Computed values

## BaO3Sr2 (space group P-3m1, No. 164)
r2SCAN0 results
theoretical least direct gap: 5.14 eV
density: 5.47 g/cm³
energy above competing phases: 21 meV/atom

## TiV3O9 (space group Cc)
r2SCAN+U results
theoretical least direct gap: 0.54 eV

## GeHf3O8 (space group P-43m, No. 215)
HSE results
theoretical least direct gap: 6.13 eV
theoretical band gap with spin-orbit coupling: 6.10 eV

## BCsLi2S3 (space group Pnma, No. 62)
HSE results
theoretical least direct gap: 4.23 eV
theoretical band gap with spin-orbit coupling: 4.14 eV

## AlN2Y (space group Pmc2_1, No. 26)
r²SCAN results
theoretical least direct gap: 2.69 eV

## GeHfO4 (space group I4_1/a, No. 88)
HSE results
theoretical least direct gap: 6.40 eV
density: 8.46 g/cm³
energy above competing phases: -17 meV/atom

## O5TiY2 (space group Cmc2_1, No. 36)
HSE results
theoretical least direct gap: 5.13 eV

## BeI4Li2 (space group Pnma, No. 62)
HSE results
theoretical least direct gap: 5.05 eV
theoretical band gap with spin-orbit coupling: 4.68 eV

## Ga2SiTe (space group I-42d, No. 122)
r2SCANh results
theoretical least direct gap: 1.66 eV
density: 4.77 g/cm³
energy above competing phases: 22 meV/atom

## HfNaO6SrTa (space group Pc, No. 7)
HSE results
theoretical least direct gap: 4.94 eV

## Sr2GaTaO6 (space group I4/m)
HSE results
theoretical least direct gap: 5.69 eV
theoretical band gap with spin-orbit coupling: 5.59 eV

## GeIn2S (space group I-42d, No. 122)
HSE results
theoretical least direct gap: 0.61 eV